{"formula": "CaHPbTl5", "sg": "No. 129", "xc": "r2SCAN+rVV10", "intraband plasma frequency maximised over crystal directions [eV]": 5.81, "plasma frequency spread Δωp (max − min) [eV]": 5.18}
{"formula": "HfTaPb5Te", "sg": "P4/nmm", "xc": "r2SCAN+rVV10", "intraband plasma frequency maximised over crystal directions [eV]": 5.28, "plasma frequency spread Δωp (max − min) [eV]": 4.01}
{"formula": "ordered CuSe0.25S0.75", "sg": "No. 166", "xc": "r2SCAN+rVV10", "intraband plasma frequency maximised over crystal directions [eV]": 4.60, "plasma frequency spread Δωp (max − min) [eV]": 3.21}
{"formula": "Al2ILa2", "sg": "No. 194", "xc": "r2SCAN+rVV10", "intraband plasma frequency maximised over crystal directions [eV]": 3.45, "middle plasma frequency divided by the lowest": 2.6}
{"formula": "NdPtSb", "sg": "No. 186", "xc": "r2SCAN+rVV10", "intraband plasma frequency maximised over crystal directions [eV]": 2.26, "plasma frequency spread Δωp (max − min) [eV]": 0.79}
{"formula": "BiPd2Te3", "sg": "No. 156", "xc": "r2SCAN+rVV10", "intraband plasma frequency maximised over crystal directions [eV]": 5.07, "average basal-plane plasma frequency ωpl [eV]": 5.07}
{"formula": "HgIn5Ni6", "sg": "No. 47", "xc": "r2SCAN+rVV10", "intraband plasma frequency maximised over crystal directions [eV]": 7.33, "plasma frequency spread Δωp (max − min) [eV]": 4.26}
{"formula": "Al3Hf4", "sg": "No. 191", "xc": "r2SCAN+rVV10", "intraband plasma frequency maximised over crystal directions [eV]": 4.76, "plasma frequency spread Δωp (max − min) [eV]": 2.05}
{"formula": "BaAu2", "sg": "P6/mmm", "xc": "r2SCAN+rVV10", "intraband plasma frequency maximised over crystal directions [eV]": 4.61, "plasma frequency spread Δωp (max − min) [eV]": 1.40}
{"formula": "CsH4Pd", "sg": "No. 123", "xc": "r2SCAN+rVV10", "intraband plasma frequency maximised over crystal directions [eV]": 5.90}
{"formula": "Ti2GaO", "sg": "P63/mmc", "xc": "r2SCAN+rVV10", "intraband plasma frequency maximised over crystal directions [eV]": 3.06, "plasma frequency spread Δωp (max − min) [eV]": 1.02}
{"formula": "ILa2Pt2", "sg": "No. 194", "xc": "r2SCAN+rVV10", "intraband plasma frequency maximised over crystal directions [eV]": 2.68, "middle plasma frequency divided by the lowest": 1.2}
{"formula": "CuLaSb2", "sg": "No. 63", "xc": "r2SCAN+rVV10", "intraband plasma frequency maximised over crystal directions [eV]": 5.43, "middle plasma frequency divided by the lowest": 5.5}
{"formula": "ScZn2", "sg": "No. 191", "xc": "r2SCAN+rVV10", "intraband plasma frequency maximised over crystal directions [eV]": 6.93, "plasma frequency spread Δωp (max − min) [eV]": 1.95}
{"formula": "LiBi", "sg": "Pnma", "xc": "r2SCAN+rVV10", "intraband plasma frequency maximised over crystal directions [eV]": 8.69, "plasma frequency spread Δωp (max − min) [eV]": 6.25}
{"formula": "AsTe2Th", "sg": "No. 63", "xc": "r2SCAN+rVV10", "intraband plasma frequency maximised over crystal directions [eV]": 7.18, "plasma frequency spread Δωp (max − min) [eV]": 5.76}
{"formula": "NiPtTe2", "sg": "No. 160", "xc": "r2SCAN+rVV10", "intraband plasma frequency maximised over crystal directions [eV]": 6.17, "average basal-plane plasma frequency ωpl [eV]": 6.17}
{"formula": "C2HfTa", "sg": "No. 129", "xc": "r2SCAN+rVV10", "intraband plasma frequency maximised over crystal directions [eV]": 5.99, "plasma frequency spread Δωp (max − min) [eV]": 1.40}
{"formula": "CCl2ThY", "sg": "No. 156", "xc": "r2SCAN+rVV10", "intraband plasma frequency maximised over crystal directions [eV]": 3.31, "average basal-plane plasma frequency ωpl [eV]": 3.31}
{"formula": "Ca2H5Pd", "sg": "No. 107", "xc": "r2SCAN+rVV10", "intraband plasma frequency maximised over crystal directions [eV]": 3.78, "plasma frequency spread Δωp (max − min) [eV]": 3.30}
{"formula": "PtRhTe2", "sg": "R3m", "xc": "r2SCAN+rVV10", "intraband plasma frequency maximised over crystal directions [eV]": 6.65, "average basal-plane plasma frequency ωpl [eV]": 6.65}
{"formula": "CHf2In MAX phase", "xc": "r2SCAN+rVV10", "intraband plasma frequency maximised over crystal directions [eV]": 4.96, "plasma frequency spread Δωp (max − min) [eV]": 2.88}
{"formula": "ordered CuTe0.25S0.75", "sg": "No. 164", "xc": "r2SCAN+rVV10", "intraband plasma frequency maximised over crystal directions [eV]": 4.03, "plasma frequency spread Δωp (max − min) [eV]": 1.51}
{"formula": "HfIn2SiTe", "sg": "No. 129", "xc": "r2SCAN+rVV10", "intraband plasma frequency maximised over crystal directions [eV]": 5.36, "plasma frequency spread Δωp (max − min) [eV]": 2.96}
{"formula": "GeInSr", "sg": "No. 62", "xc": "r2SCAN+rVV10", "intraband plasma frequency maximised over crystal directions [eV]": 5.34, "plasma frequency spread Δωp (max − min) [eV]": 3.05}
{"formula": "Lu2Ni2I", "sg": "P63/mmc", "xc": "r2SCAN+rVV10", "intraband plasma frequency maximised over crystal directions [eV]": 2.68, "plasma frequency spread Δωp (max − min) [eV]": 1.66}
{"formula": "CaIn5N2", "sg": "No. 166", "xc": "r2SCAN+rVV10", "intraband plasma frequency maximised over crystal directions [eV]": 5.27, "plasma frequency spread Δωp (max − min) [eV]": 4.08}
{"formula": "NTl2Y2", "sg": "No. 164", "xc": "r2SCAN+rVV10", "intraband plasma frequency maximised over crystal directions [eV]": 4.75, "plasma frequency spread Δωp (max − min) [eV]": 2.43}
{"formula": "YZn6Ga2", "sg": "P4/mmm", "xc": "r2SCAN+rVV10", "intraband plasma frequency maximised over crystal directions [eV]": 5.94, "plasma frequency spread Δωp (max − min) [eV]": 0.14}